Computed values

At the HSE06 level, substitutional Mg on the Hf site (Mg_Hf) in ferroelectric orthorhombic HfO2 shows a Mg–O nearest-neighbour bond length for charge +1 of 1.97 Å, a distance of the Mg atom from the lattice site, charge +1 of 0.32 Å, a Mg–O nearest-neighbour bond length for charge 0 of 1.97 Å, a distance of the Mg atom from the lattice site, charge 0 of 0.30 Å, a Mg–O nearest-neighbour bond length for charge -2 of 2.05 Å and a distance of the Mg atom from the lattice site, charge -2 of 0.11 Å.

At the rev-vdW-DF2 level, the reaction HCOOH* → COOH* + H* on Ru(10-11) shows a C–H distance in the transition state, breaking bond of 1.34 Å, an imaginary frequency of the transition state (magnitude, rigid slab) of 182 cm⁻¹, a net adsorbate charge at the transition state from Bader analysis of -0.67 e and an E_ZPE(TS) − E_ZPE(IS) of -0.12 eV.